Sc2O5Se in P21/c | r2SCAN meta-GGA | bulk modulus 94 GPa
ternary skutterudite Ge3Ir2S3 in R-3 | r2SCAN meta-GGA | bulk modulus 134 GPa